Computed values

| Compound | Symmetry | Case | Functional | Remark | Zr 3d XPS chemical shift relative to the defect-free host [eV] |
|---|---|---|---|---|---|
| monoclinic ZrO2 | P21/c | N on O's site next to a vacancy of O, charge +1, on the O site with 3 Zr at 2.05 to 2.16 Å and the O site with 4 Zr at 2.15 to 2.27 Å, atom: Zr with 5 O at 2.06 to 2.27 Å and 1 N at 2.08 Å, 2.1 Å from the defect | PBEsol ΔSCF on r2SCAN geometries | such values missed their lab check, which had only other elements | -0.26 |